DFT results

[HSE06] rhombohedral LaFeO3 in R-3c, +2.4% biaxial strain in the (0001) plane, other dimensions held: net magnetic moment μ = 1.00 μB/atom [experiment: unstrained LaFeO3 (orthorhombic perovskite, Pnma): saturation moment per atom 0.0088 μB (single crystal, in a saturating field, weak ferromagnetic moment of canted antiferromagnet)]
[AM05] Cr3Ir2PtZr6 in #65: net magnetic moment μ = 0.22 μB/atom
[HSE06+D3(BJ)] HfVSe4 in P2/m: net magnetic moment μ = 0.21 μB/atom
[PBEsol+U] EuLaPt2Zn2 in #164: net magnetic moment μ = 1.21 μB/atom
[PBEsol] AsCeORu in #129: net magnetic moment μ = 0.16 μB/atom
[AM05] AlCo2Ti in #123: net magnetic moment μ = 0.16 μB/atom [experiment: AlCo2Ti (L2_1 Heusler, Fm-3m): saturation moment per atom 0.185 μB]
[PBEsol] Ba2FeO3 in #71: net magnetic moment μ = 0.48 μB/atom
[r2SCAN] Co2InZr in #71: net magnetic moment μ = 0.30 μB/atom
[HSE06] Cu2NiO4Zr in #10: net magnetic moment μ = 0.25 μB/atom
[r2SCAN] Eu2O2S in #164: net magnetic moment μ = 2.40 μB/atom
[LDA] MnMo3 in #65: net magnetic moment μ = 0.41 μB/atom
[LDA] Br6Pb2V in #12: net magnetic moment μ = 0.33 μB/atom
[PBEsol] Al2NiRh3 in #123: net magnetic moment μ = 0.27 μB/atom
[r2SCAN] AuFe4Zr in #216, -1.5% biaxial (001) strain at constant perpendicular cell length: net magnetic moment μ = 1.52 μB/atom
[r2SCAN] MnSnBr6 in R-3: net magnetic moment μ = 0.00 μB/atom
[r2SCAN] Bi2EuLi3S6 in #12: net magnetic moment μ = 0.51 μB/atom